Calculated properties

compound & space group & case & theory & remark & result \\
\hline
zinc-blende InP & F-43m & vacancy of P, net spin 1 μB at charge +2 and 0 μB at charge +1 & r²SCAN & one charge is never the lowest (negative U); one charge would lose its carrier to a band & mass-weighted atomic displacement between the relaxed +2 and +1 charge states 10.52 amu^½ Å; maximum atomic displacement between charge states +2 and +1 0.64 Å \\
amorphous oxide of In and Ga in the atomic ratio 2:1 & - & In atom (bonded to 5 O at 2.06 to 2.26 Å), defect-free, quenched sample 2 & HSE06 on r2SCAN geometries & such values missed their lab check, which had only other elements; a learned potential made the glass; the sign means little, as η is near 1 & C_Q (e²qQ/h) of ¹¹⁵In 305 MHz \\
zinc blende Al0.67Sc0.33N with B on 2.08% of the cation sites & - & stress-free, one quasi-random Al31Sc16BN48 cell & r2SCAN+rVV10 & - & average AIM (Bader) charge of Al 2.48 e; average AIM (Bader) charge of Sc 1.86 e; average AIM (Bader) charge of B 2.15 e; average AIM (Bader) charge of N -2.27 e \\
the Σ77 (645)[11-2] symmetric tilt grain boundary in bcc Mo & - & - & r²SCAN & not checked against measurements & work of separation 4.47 J m-2 \\
rock salt-type GaN:Ca,Zr (4.17% Ca, 4.17% Zr, relative to all cations) & - & stress-free, one quasi-random Ga44Ca2Zr2N48 cell & LDA & not checked against measurements & a 4.232 Å \\
gaseous ZnEt(SMe) & - & name: ethyl(methanethiolato)zinc & ωB97X-D3(BJ) & - & zero-point energy EZP 2.833 eV \\
the gas-phase dissociation Ni(OH)(acac)⁻ → Ni(acac)⁻ + OH & - & acac: acetylacetonato & ωB97M-V//ωB97X-D3(BJ) & not checked against measurements & fragmentation energy at 0 K 4.45 eV \\
Si dangling bond with one Ge, one O and one Si neighbour near the interface of HfO2/SiO2 on (001)-oriented Si0.75Ge0.25 strained to Si & - & 0.6 Å into the Si0.75Ge0.25 from interface 1, the upper (001) face of Si0.75Ge0.25 against SiO2, total charge +1, reaction: Si-H → bare Si + H in a nearby bond & r²SCAN & one path at one site in one model; the same calculation in HSE06 missed its lab check & reverse reaction barrier 0.76 eV \\
removal of one neutral fluorine atom from MoF3⁺ in vacuum to leave MoF2⁺ & - & - & ωB97M-V//ωB97X-D3(BJ) & not checked against measurements & fragmentation energy at 0 K 4.58 eV \\
fluorine-on-oxygen substitutional defect in amorphous indium-gallium-zinc oxide (In:Ga:Zn molar ratio of 2:1:1) & - & at an O site originally bonded to Zn at 1.91 Å, Zn at 1.95 Å, In at 2.18 Å, In at 2.28 Å, Fermi level at the conduction band minimum, against ½F2 and ½O2 & r²SCAN & a learned potential made the glass; not checked against measurements; one site in one model & ΔEf (charge +1) -1.08 eV \\
W (110), bare & - & reaction MoCl5 → MoCl4* + Cl* at a full inhibitor layer of 1,2,4-triazole (bound by triazole → C2H3N3*; 2.7 per nm²), 1.48 nm² cell & optB88-vdW//r2SCAN+rVV10 & not checked against measurements; the inhibitors move aside, over an unknown barrier & reaction energy from the separated reactants to the adsorbed products -3.22 eV \\
Rh & Fm-3m & slip by 1/6[11-2] on (111) & PBEsol on r2SCAN geometries & not checked against measurements & γ_usf with in-plane atomic positions held fixed and relaxation along the plane normal 526 mJ/m²; generalised stacking fault energy at complete slip, with relaxation restricted to the normal direction 223 mJ/m² \\